{"compound": "diamond cubic silicon", "space_group": "No. 227", "system": "pair made of a N interstitial defect and a Sn substitutional, charge 0, spin 1/2, about Cs symmetry, nucleus: Si with 1 N at 1.73 Å and 3 Si at 2.29 to 2.65 Å, with the most spin", "method": "r2SCAN on HSE06 geometries", "remark": "sensitive to the k-mesh", "spin-up minus spin-down electron count in the atom's Voronoi cell [electrons]": 0.355}